Calculated properties

We ran DFT-r2SCAN on CaY2Ni4Ga2 (space group C2/m, no. 12) and found that its elastic constant (C44) is 59.0 GPa, its elastic constant (C55) is 28.1 GPa, its elastic constant (C66) is 26.5 GPa, its elastic constant (C15) is -11.5 GPa, its elastic constant (C25) is 9.9 GPa and its elastic constant (C35) is 10.7 GPa.
We ran DFT-r2SCAN on zeta-MnZn13 and found that its elastic constant (C11) is 145 GPa, its elastic constant (C12) is 78.8 GPa, its elastic constant (C13) is 60.1 GPa, its elastic constant (C22) is 89.0 GPa, its elastic constant (C23) is 63.9 GPa and its elastic constant (C33) is 137 GPa.
When InTiF4 (space group C2/c) is calculated with r²SCAN+U, the elastic constant (C11) is 62.8 GPa, the elastic constant (C12) is 16.7 GPa, the elastic constant (C13) is 23.7 GPa, the elastic constant (C22) is 50.9 GPa, the elastic constant (C23) is 25.8 GPa and the elastic constant (C33) is 45.8 GPa.
When Ti3VPt12 (space group P4/mmm, no. 123) is calculated with DFT-r2SCAN, the elastic constant (C11) is 363 GPa, the elastic constant (C12) is 203 GPa, the elastic constant (C13) is 198 GPa, the elastic constant (C33) is 364 GPa, the elastic constant (C44) is 144 GPa and the elastic constant (C66) is 148 GPa.
We ran r²SCAN+U on Ni2Mn3Fe(PO4)6 (space group P1, no. 1) and found that its elastic constant (C45) is -2.8 GPa, its elastic constant (C46) is -0.1 GPa and its elastic constant (C56) is 24.6 GPa.
When La3SnO (space group C2/m, no. 12) is calculated with r²SCAN+rVV10, the elastic constant (C44) is 29.8 GPa, the elastic constant (C55) is 33.0 GPa, the elastic constant (C66) is 33.7 GPa, the elastic constant (C15) is 4.9 GPa, the elastic constant (C25) is 2.4 GPa and the elastic constant (C35) is 10.4 GPa.
When Ca4Ga3Ge (space group Pmm2, no. 25) is calculated with DFT-r2SCAN, the elastic constant (C11) is 95.7 GPa, the elastic constant (C12) is 22.8 GPa, the elastic constant (C13) is 23.6 GPa, the elastic constant (C22) is 62.5 GPa, the elastic constant (C23) is 30.7 GPa and the elastic constant (C33) is 80.0 GPa.
When W8Cr (space group I4/mmm, no. 139) is calculated with DFT-r2SCAN, the elastic constant (C11) is 542 GPa, the elastic constant (C12) is 198 GPa, the elastic constant (C13) is 198 GPa, the elastic constant (C33) is 541 GPa, the elastic constant (C44) is 145 GPa and the elastic constant (C66) is 148 GPa.
We ran DFT-r2SCAN on La4ZnAl (space group C2/m, no. 12) and found that its elastic constant (C44) is 24.8 GPa, its elastic constant (C55) is 25.9 GPa, its elastic constant (C66) is 31.9 GPa, its elastic constant (C15) is -12.2 GPa, its elastic constant (C25) is -0.5 GPa and its elastic constant (C35) is 6.5 GPa.
We ran DFT-r2SCAN on Sc6Zn5Ga (space group Cmmm) and found that its elastic constant (C44) is 76.9 GPa, its elastic constant (C55) is 77.9 GPa and its elastic constant (C66) is 26.1 GPa.
When Y3CoGa3 (space group C2/m) is calculated with DFT-r2SCAN, the elastic constant (C46) is 3.7 GPa.
We ran r²SCAN+rVV10 on Sn3As2Te2S4 (space group R-3m, no. 166) and found that its elastic constant (C11) is 99.8 GPa, its elastic constant (C12) is 26.4 GPa, its elastic constant (C13) is 27.2 GPa, its elastic constant (C33) is 51.9 GPa, its elastic constant (C44) is 26.0 GPa and its elastic constant (C14) is -12.6 GPa.
We ran r²SCAN+rVV10 on InP2S6 (space group R3, no. 146) and found that its elastic constant (C11) is 66.3 GPa, its elastic constant (C12) is 27.7 GPa, its elastic constant (C13) is 4.7 GPa, its elastic constant (C33) is 29.8 GPa, its elastic constant (C44) is 6.4 GPa and its elastic constant (C14) is -0.6 GPa.
When CeCrB4 (space group Pbam, no. 55) is calculated with DFT-r2SCAN, the elastic constant (C11) is 474 GPa, the elastic constant (C12) is 41.8 GPa, the elastic constant (C13) is 99.5 GPa, the elastic constant (C22) is 484 GPa, the elastic constant (C23) is 98.2 GPa and the elastic constant (C33) is 350 GPa.
When ErCu2Ge2 (space group I4/mmm, no. 139) is calculated with DFT-r2SCAN, the elastic constant (C11) is 192 GPa, the elastic constant (C12) is 64.9 GPa, the elastic constant (C13) is 79.6 GPa, the elastic constant (C33) is 196 GPa, the elastic constant (C44) is 69.6 GPa and the elastic constant (C66) is 51.4 GPa.
When Pd5Pt4Ga4 (space group I4/m, no. 87) is calculated with DFT-r2SCAN, the elastic constant (C16) is 10.8 GPa.